Calculated properties

CHNH2* → CNH2* + H* on Ir(111)
functional: r2SCAN+rVV10//rev-vdW-DF2
remark: the same calculation in rev-vdW-DF2 missed its lab check
activation barrier from the adsorbed reactant: 0.93 eV

the reaction MoCl* → Mo* + Cl* on Mo(321)
functional: r2SCAN+rVV10//rev-vdW-DF2
remark: the same calculation in rev-vdW-DF2 missed its lab check
activation barrier from the adsorbed reactant: 0.30 eV

the reaction CH2N* → CH2* + N* on Al-terminated Al3Ti(110)
functional: optB88-vdW//rev-vdW-DF2
remark: the same calculation in rev-vdW-DF2 missed its lab check
activation barrier from the adsorbed reactant: 1.11 eV

the reaction AlCl2* → AlCl* + Cl* on W(110)
functional: rev-vdW-DF2
remark: this method missed its lab check; a pose with a barely broken bond is lower
activation barrier from the adsorbed reactant: 0.04 eV

the reaction CH3CHCH2* → CH2CHCH2* + H* on Rh(111) precovered with 4.0 CH3C per nm², 1.01 nm² cell
functional: r2SCAN+rVV10//rev-vdW-DF2
remark: the same calculation in rev-vdW-DF2 missed its lab check on clean surfaces' barriers; the slab's lower magnetic state isn't used
activation barrier from the adsorbed reactant: 0.39 eV
reverse activation barrier from the separately adsorbed products: 0.93 eV
energy of the transition state less that on the clean surface, both relative to the gas: 0.29 eV

reaction CH2CH* → CH2C* + H* on Si-terminated ZrSi2(021) (axes c < a < b)
functional: rev-vdW-DF2
remark: this method missed its lab check
activation barrier from the adsorbed reactant: 0.87 eV

elementary step SiHCl3* → SiCl3* + H* on Si-terminated MoSi2(10-11) (hexagonal phase)
functional: rev-vdW-DF2
remark: this method missed its lab check; DFT didn't follow the whole path
activation barrier from the adsorbed reactant: 0.32 eV
energy of the transition state relative to the gas-phase reactant: -0.09 eV

conversion of adsorbed Mo(NH)Br3 to adsorbed Mo(HBr)NBr2 on Mo/N-terminated β-Mo2N(001)
functional: optB88-vdW//rev-vdW-DF2
remark: the same calculation in rev-vdW-DF2 missed its lab check; the program warned about an electronic state
activation barrier from the adsorbed reactant: 2.63 eV

reaction Al(CH3CH(CH3)O)(CH3)* → Al(CH3CH(CH3)O)* + CH3* on Al-terminated γ-TiAl(110)
functional: r2SCAN+rVV10//rev-vdW-DF2
remark: the same calculation in rev-vdW-DF2 missed its lab check; the slab's lower magnetic state isn't used; the top lies below the separated reactants or products
activation barrier from the adsorbed reactant: 0.97 eV

Cl atom transfer from adsorbed SiCl2I2 to the Si-terminated TaSi2(10-12) surface, leaving SiClI2*
functional: RPBE//rev-vdW-DF2
remark: the reactant is unbound in this method, so this means little
activation barrier from the adsorbed reactant: 0.52 eV

CH3N(C)CHCH(O)N(CH)CH3* → CH3N(C)CH(O)CHN(C)CH3* + H* on Co(0001)
functional: optB88-vdW//rev-vdW-DF2
remark: the same calculation in rev-vdW-DF2 missed its lab check
activation barrier from the adsorbed reactant: 0.19 eV

elementary step BH2OCH(CH2N(CH3)2)(CH3)* → BHOCH(CH2N(CH3)2)(CH3)* + H* on the (111) surface of copper
functional: rev-vdW-DF2
remark: this method missed its lab check
activation barrier from the adsorbed reactant: 0.30 eV
energy of the transition state relative to the gas-phase reactant: -0.28 eV

reaction Ru(cyclo[CCHCHCHCHCH])(tmm)* → Ru(tmm)* + cyclo[CCHCHCHCHCH]* on Ru(0001), tmm: trimethylenemethane
functional: r2SCAN+rVV10//rev-vdW-DF2
remark: the same calculation in rev-vdW-DF2 missed its lab check
activation barrier from the adsorbed reactant: 0.90 eV

elementary step CH3Cl* → CH3* + Cl* on the N-terminated (10-11) surface of ε-phase TaN
functional: rev-vdW-DF2
remark: this method missed its lab check
activation barrier from the adsorbed reactant: 0.24 eV
energy of the transition state relative to the gas-phase reactant: -0.89 eV

SiH3SiH2SiH2* → SiH3SiH2* + SiH2* on Ni-terminated δ-Ni2Si(100) (b < a < c)
functional: rev-vdW-DF2
remark: this method missed its lab check; an adsorbate has partly split; only an estimate, as no saddle converged
activation barrier from the adsorbed reactant: 0.64 eV

decomposition of adsorbed Al(acac)(N(CH3)2)2 to adsorbed Al(N(CH3)2)2 and adsorbed acetylacetonate on the Al/Rh-terminated (110) surface of RhAl, acac: acetylacetonate
functional: rev-vdW-DF2
remark: this method missed its lab check; the saddle has no imaginary mode on a rigid slab; the barrier may be too low, as DFT didn't follow the whole path; a much lower path may exist
activation barrier from the adsorbed reactant: 1.36 eV
energy of the transition state relative to the gas-phase reactant: -0.93 eV